Simulation summary

We ran r2SCAN+rVV10 on a surface Si atom (bonded to 3 Si, and to Ru of the adsorbate; 4.4 Å below the adsorbate-free surface's top heavy atom) beside reacted RuO4 (split into ORu (on Si) and 3 × O (on Si)) on NH2/H-terminated Si(100)-(2×1) (one of each per dimer, all NH2 on the same side of the dimer row) (coverage 0.85 per nm²) (remark: other products may be lower) and found that its shortest bond length Si-Si is 2.25 Å, its longest bond length Si-Si is 2.39 Å and its bond length Si-Ru (to the adsorbate) is 2.29 Å.
We ran r2SCAN+rVV10 on a surface Si atom (bonded to 2 Si and 4 Ti, and to Si of the adsorbate; 0.1 Å above the adsorbate-free surface's top heavy atom) beside reacted SiMe3F (split into C3H9Si (on Si and Ti) and F (on Ti)) on clean C54-TiSi2(001) (coverage 0.64 per nm²) (remark: the thin slab distorts; the surface is metastable, as it has a lower form; other products may be lower) and found that its shortest bond length Si-Si is 2.58 Å, its longest bond length Si-Si is 2.59 Å, its shortest bond length Si-Ti is 2.68 Å, its longest bond length Si-Ti is 2.97 Å and its bond length Si-Si (to the adsorbate) is 2.36 Å.